Simulation summary

Compound & Symmetry & System & Functional & Remark & Result \\
\hline
Ce-doped tetragonal ZrO$_{2}$ (P42/nmc) with 12.5% of the cation sites substituted & - & in-plane lattice fixed to the polar phase's (001) plane at +2% biaxial strain, most stable orientation of this phase, one Zr$_{28}$Ce$_{4}$O$_{64}$ special quasirandom structure & DFT-r2SCAN & the same calculation in r2SCAN+rVV10 missed its lab check; the tetragonal cell is distorted, and is tetragonal only on average & mean static permittivity (at fixed strain) 21.2; static permittivity normal to the film (at fixed strain, with its fourfold axis in the film's plane) 22.9; lowest principal static permittivity (at fixed strain) 16.8; middle principal static permittivity (at fixed strain) 23.2; highest principal static permittivity (at fixed strain) 23.7 \\
gaseous C6F6 & - & name: hexafluorobenzene & ωB97M-V//ωB97X-D3(BJ) & - & vertical ionization energy 10.06 eV; adiabatic ionization energy 9.68 eV; adiabatic electron affinity 0.43 eV \\
amorphous HfO$_{2}$/monolayer WSe$_{2}$ stack & - & Hf atom (bonded to 8 O at 1.93 to 2.74 Å; 1.9 Å from the defect's centre; 2.9 Å into the amorphous HfO2 from the interface) at an O dangling bond (backed by two Hf) (charge -1; 1.5 Å into the amorphous HfO2 from the interface) in a stack & HSE06 on HSE06+D3(BJ) geometries & one small model of the interface & intrinsic-atomic-orbital (IAO) charge of Hf (ground state) 1.57 e \\
gas-phase dissociative ionization e⁻ + RuCpEt(CO)2 → RuCp(CO)2 + C2H5⁺ + 2 e⁻ & - & - & PBE0-D3(BJ)//ωB97X-D3(BJ) & not checked against measurements & thermochemical threshold energy at 0 K 10.29 eV \\
CH$_{3}$C adsorbed on the Si-terminated HfSi(210) surface (b < c < a) & - & - & rev-vdW-DF2 & - & shortest bond from adsorbate C to surface Si 1.88 Å; shortest bond from adsorbate C to surface Hf 2.13 Å; C-C bond length within the adsorbate 1.50 Å; longest C-H bond length within the adsorbate 1.14 Å \\
B2 NiAl & - & cell and coordinates from the r²SCAN meta-GGA & HSE06 + Boltzmann transport with a constant mean free path & the same calculation in r2SCAN missed its lab check & ordinary weak-field Hall coefficient at 295 K (negative if electron-like) 0.578 ×10⁻¹⁰ m³/C \\
[Ru(OH)$_{2}$(H$_{2}$O)$_{4}$]⁺(aq)/[Ru(OH)$_{2}$(H$_{2}$O)$_{4}$](aq) half-cell & - & - & r2SCAN-D4/SMD//B3LYP-D4 with 12 explicit outer waters & the method's mean absolute error on like measurements is 0.30 V & standard reduction potential vs SHE -1.04 V \\
the aqueous cleavage of the Si-Si bond of Si(OH)3-SiH3 (a cluster model of silicon) by water (helped by ethylenediamine) & - & 3 further explicit waters, etchant at 1 mol/L, associative path & ωB97M-V/C-PCM//B3LYP-D4 & this method missed its lab check; the change with temperature is unreliable & log10 of the Eyring rate per bond in s⁻¹ (80 °C, 1 mol/L of etchant) 4.7 \\
6-atom Rh cluster on β-Si$_{3}$N$_{4}$(10$\bar{1}$0) with 4.5 NH$_{2}$ and 4.5 NH per nm² & - & energetically preferred flat adsorption geometry & r2SCAN+rVV10 & a lower flat form between the capping groups may have been missed & shortest Rh-Rh distance within the cluster 2.33 Å; shortest distance to a surface H atom 2.12 Å; net Bader charge on the cluster -0.21 e; net Hirshfeld spin moment on the cluster 5.8 μB; adhesion energy against the free cluster frozen in this shape (positive if bound) 4.09 eV \\
RuAl & Pm-3m & free-standing 0.48 nm diameter [100] nanowire, 4 atoms per repeat, as Al2Ru2, 300 K, current along the wire & PBEsol on rescaled r2SCAN geometries & not checked against measurements & ballistic conductance 3.93 G₀; ballistic conductance per cross-sectional area 1.72 ×10¹⁵ S/m²; ratio to the bulk's ballistic conductance per area 1.34; ratio to the bulk's conductivity (at the same constant relaxation time) 1.13 \\
amorphous InGa$_{3}$Zn$_{2}$O$_{8}$ capped with amorphous HfO$_{2}$ & - & Zn atom (bonded to 5 O at 1.96 to 2.20 Å; 2.7 Å into the amorphous InGa3Zn2O8 from the interface) in a stack & PBEsol ΔSCF on HSE06 geometries & atoms' shifts narrowly missed their lab check; one small model of the interface & core-level Zn 2p binding-energy shift (relative to the mean line inside the amorphous InGa3Zn2O8) -0.15 eV; initial-state part of the Zn 2p shift (relative to the mean line inside the amorphous InGa3Zn2O8) -0.26 eV; final-state (screening) part of the Zn 2p shift (relative to the mean line inside the amorphous InGa3Zn2O8) 0.11 eV \\
amorphous In-Zn oxide (In:Zn = 1:3) & - & Zn atom (bonded to 4 O; 2.70 Å from the defect) at interstitial H (charge -1; as a hydroxyl; nearest metals In at 2.3 Å, Zn at 2.4 Å, Zn at 2.6 Å, In at 2.7 Å and Zn at 2.7 Å) & DFT-r2SCAN & not checked against measurements; a learned potential made the glass; it may ionize in a larger cell; metals trap two of the electrons, and in HSE06 such forms are almost never as stable as charge +1; without the cell's charged background, about 0.2 eV higher per unit of positive charge; with the core hole its sign may differ & initial-state Zn 1s binding-energy shift (relative to its element's mean in the defect-free film) 0.10 eV; initial-state Zn 1s binding-energy shift (relative to the same atom without the defect) 0.10 eV \\
amorphous mixed oxide of indium, gallium and zinc in the atomic proportions 2:1:1 & - & Ga atom (bonded to 5 O; 2.42 Å from the defect) at an O vacancy (charge +2; the missing O was bonded to 2 In, 1 Ga and 1 Zn; nearest metals In at 2.1 Å, Zn at 2.4 Å, Ga at 2.4 Å, In at 2.7 Å and In at 3.5 Å) & HSE06 on r2SCAN geometries & such values missed their lab check; a learned potential made the glass; the structure isn't a minimum in HSE06 & quadrupole coupling C_Q of ⁷¹Ga -20.6 MHz \\
the reaction Ti(CH3CH(CH2)CH3)F3* → Ti(CH3C(CH2)CH3)F3* + H* on Al-terminated Al3Ti(110) & - & - & RPBE//rev-vdW-DF2 & this method puts whole depositions too far uphill & reaction energy (each species adsorbed separately) 0.76 eV \\
trigonal Ta$_{2}$C & P$\bar{3}$m1 & solute Mo atoms, chemical potentials bounded by the elemental phases or spontaneous vacancy formation, competing compounds not considered & PBEsol on r2SCAN geometries & the same calculation in r2SCAN missed its lab check & equilibrium activation energy of diffusion by Ta vacancies, from its most stable site (Ta-rich) 8.95 eV; equilibrium activation energy of diffusion by Ta vacancies, from its most stable site (C-rich) 7.95 eV \\
adatom on Mo(110) & - & reaction Mo(CO)2* + CO(g) → Mo(CO)3* at the added Mo atom (originally bonded to 4 Mo), 1.75 nm² slab cell & r2SCAN+rVV10 & not checked against measurements; a state may be metastable; a structure isn't fully relaxed & reaction energy of the ligand's uptake -2.45 eV \\
TaN & P-6m2 & free-standing 0.76 nm thick (10-10) film, 6 atomic layers, unlike faces with the top one Ta-terminated, 300 K, current along [1-210] & PBEsol on rescaled r2SCAN geometries & not checked against measurements & ballistic conductance per width (Fermi level shifted by -0.2 eV) 6.29 G₀/nm; ballistic conductance per width (Fermi level shifted by -0.1 eV) 6.13 G₀/nm; ballistic conductance per width (Fermi level shifted by +0.1 eV) 6.74 G₀/nm; ballistic conductance per width (Fermi level shifted by +0.2 eV) 7.47 G₀/nm \\
monoclinic (P21/c) HfO2 with C on 6.25% of the cation sites & - & stress-free, one quasi-random Hf30C2O64 cell & DFT-PBEsol & - & mean static permittivity (at fixed strain) 17.1; lowest principal static permittivity (at fixed strain) 15.0; middle principal static permittivity (at fixed strain) 17.8; highest principal static permittivity (at fixed strain) 18.5 \\
amorphous HfO$_{2}$ with 6.7 F atoms/nm² & - & surface Hf atom (bonded to 3 O and 3 F, and to O of the adsorbate; 2.5 Å below the adsorbate-free surface's top heavy atom) beside reacted acetic acid (split into C2H3O2 (on Hf) and H (on O)), θ = 0.84 nm⁻² & HSE06 ΔSCF on r2SCAN+rVV10 geometries & its lab check passed, but had no case like this; one small patch, and a learned potential made the glass; the surface is metastable, as it has a lower form; its calibration, in a metal, may not carry over; other products may be lower; less sure for a transition metal in a compound & core-level Hf 4f7/2 binding energy (from the vacuum level of the adsorbate-free surface, calibrated to one measured line) 22.92 eV \\
bare CoSi2(111), ending in a Si-Co-Si trilayer & - & surface Co atom (bonded to 7 Si, and to O of the adsorbate; 0.5 Å below the adsorbate-free surface's top heavy atom) beside reacted CF3COOH (split into OH (on Co and Si) and C2F3O (on Co and Si)), coverage 0.91 per nm² & RPBE ΔSCF on r2SCAN+rVV10 geometries & its lab check passed, but had no case like this; its calibration, in a metal, may not carry over; other products may be lower & core-level Co 2p3/2 binding energy (from the Fermi level, calibrated to one measured line) 778.27 eV \\
Gd/Ta co-substituted Pca2₁ Hf$_{0.5}$Zr$_{0.5}$O$_{2}$ (Gd on 12.5% of cation sites, Ta on 12.5% of cation sites) & - & zero external stress, one special quasi-random Hf$_{12}$Zr$_{12}$Gd$_{4}$Ta$_{4}$O$_{64}$ cell, domain-wall-free switching with interchange of the spacer and polar layers & DFT-r2SCAN & not checked against measurements & energy of the reversed state relative to the start, with the dopants left in place -11.1 meV per formula unit; spontaneous polarization (half the charge switched along c) 49.6 μC/cm² \\
reaction Ti(N(CH3)2)* → Ti(CH3NCH2)* + H* on Al-terminated γ-TiAl(110) & - & - & harmonic transition-state theory on rev-vdW-DF2 & this method missed its lab check on barriers; the barrier may be too low, as DFT didn't follow the whole path & log10 of the forward rate constant in s⁻¹ (200 °C) 8.2; log10 of the forward rate constant in s⁻¹ (300 °C) 9.0; log10 of the forward rate constant in s⁻¹ (400 °C) 9.5; log10 of the backward rate constant in s⁻¹ (300 °C, per site at unit coverages) 5.1 \\
an isolated pair of neutral Mg and Co atoms & - & lowest electronic state found, head-on collision, by centre-of-mass energy & scalar-relativistic LDA & not checked against measurements & distance of closest approach (at 1000 eV) 0.429 Å; distance of closest approach (at 3000 eV) 0.2837 Å \\
tetragonal LuNi$_{2}$Si$_{2}$ & I4/mmm & (001) single crystal, transport along [100], fully diffuse surface scattering (p = 0) & r2SCAN + a Boltzmann size-effect model & not checked against measurements; its bulk resistivity comes from a calculation that missed its lab check & square-wire resistivity at 295 K (5 nm wide) 47.2 μΩ cm; square-wire resistivity at 295 K (10 nm wide) 33.6 μΩ cm; square-wire resistivity at 295 K (20 nm wide) 26.8 μΩ cm \\
amorphous In-Ga-Zn oxide (In:Ga:Zn = 1:1:4) & - & O vacancy (charge +1; the missing O was bonded to 1 In and 2 Zn; nearest metals Zn at 1.6 Å, Zn at 1.7 Å, Zn at 2.7 Å, In at 3.0 Å and In at 3.1 Å) & DFT-HSE06 & not checked against measurements; a learned potential made the glass; it may ionize in a larger cell & energy relative to the mean of the two neighbouring charge states (positive if this form is never stable) 0.36 eV \\
trigonal Ta$_{2}$N & P$\bar{3}$1m & nickel-on-tantalum substitution, chemical potentials bounded by the elemental phases or spontaneous vacancy formation, competing compounds not considered & PBEsol on r2SCAN geometries & not checked against measurements & solution energy (Ta-rich, Ni from bulk Ni) 2.28 eV; solution energy (N-rich, Ni from bulk Ni) 0.69 eV \\
C$_{9}$H$_{8}$NO⁺(aq) & - & singlet, protonated at phenolic O and ring N; ligand, in any protonation state: 8-hydroxyquinolinate & B3LYP-D4/C-PCM with 12 explicit outer waters & - & mean number of hydrogen bonds donated to the outer waters 2; mean number of hydrogen bonds accepted from the outer waters 1.3 \\
alpha-quartz SiO$_{2}$ & - & phosphorus-on-silicon substitution neighboring a vacancy on the oxygen sublattice, total spin moment of 1 μB in the 0 charge state and 0 μB in the -1 charge state, with a metastable structure in the -1 charge state & DD-r2SCAN + one-dimensional multiphonon theory with HSE06 coupling & such values missed their lab check badly, and real capture can be far faster & direct multiphonon capture cross-section at 300 K (electron capture at charge 0) 1.7e-16 cm² \\
the gas-phase dissociative ionization e⁻ + Sn(SiH3) → Sn + SiH3⁺ + 2 e⁻ & - & - & ωB97M-V//ωB97X-D3(BJ) & not checked against measurements; an atom's spin-orbit lowering may be too small & thermochemical threshold energy at 0 K 10.16 eV \\
shorted parallel-plate capacitor made of (0001)-oriented WZ Al$_{0.67}$Sc$_{0.33}$N and (111)-oriented, zirconium-terminated ZrN electrodes & - & single-domain film of 8 cation layers, zigzag-chain ordering of the minority cation, abrupt interfaces, rocksalt ZrN coherently strained to the film & r2SCAN+rVV10 & not checked against measurements & out-of-plane electric field in the film (negative if it opposes the polarization) -2.5 MV/cm \\
gas-phase reaction GeH3(OEt) → GeH3 + OEt & - & - & a collision-limit estimate on CCSD(T)//PBE0-D3(BJ) & not checked against measurements & log10 of an upper bound on the high-pressure rate constant in s⁻¹ (200 °C) -21.8; log10 of an upper bound on the high-pressure rate constant in s⁻¹ (300 °C) -14.7; log10 of an upper bound on the high-pressure rate constant in s⁻¹ (400 °C) -9.7 \\
orthorhombic Au$_{2}$Ga & Cmc2$_{1}$ & r2SCAN-relaxed structure, a < c < b & r2SCAN + spin-orbit coupling & - & ballistic conductance per area (across the (001) plane) 0.264 ×10¹⁵ S/m²; ballistic conductance per area (across the (100) plane) 0.314 ×10¹⁵ S/m²; ballistic conductance per area (across the (010) plane) 0.286 ×10¹⁵ S/m²; ballistic conductance per area (across the (110) plane) 0.312 ×10¹⁵ S/m²; ballistic conductance per area (across the (101) plane) 0.304 ×10¹⁵ S/m²; ballistic conductance per area (across the (011) plane) 0.270 ×10¹⁵ S/m² \\